First-principles data

crystal	symmetry	functional	calculated smallest direct gap [eV]
orthorhombic CH$_3$SiNO	No. 62	HSE06+D3	7.219